## monoclinic ZrO2 in P21/c, Cl on O's site next to interstitial F, in its lowest form at each charge
DFT (r2SCAN) results
remark: the supercell may bias an open shell's anisotropy; not checked against measurements
lowest of the three principal elastic dipole components, charge -1, Fermi level pinned to the VBM (positive = lattice dilation): 9.6 eV
elastic dipole P_mid (intermediate eigenvalue, positive for outward expansion of the crystal), charge -1, EF = VBM: 13.0 eV
maximum eigenvalue of the elastic dipole tensor Pij for q = -1 and EF = E_VBM (positive = expansive): 18.5 eV

## the reaction Ni(EtCp)2* → Ni(EtCp)* + (EtCp)* on Ni/Si-terminated NiSi(111) precovered with 3.9 I per nm², 1.54 nm² cell
rev-vdW-DF2 results
remark: this method missed its lab check on clean surfaces' barriers; the barrier may be too high, as the path starts above the reactants' lowest state; any barrier to entering the layer is left out
ETS − E(gas-phase reactant): -0.34 eV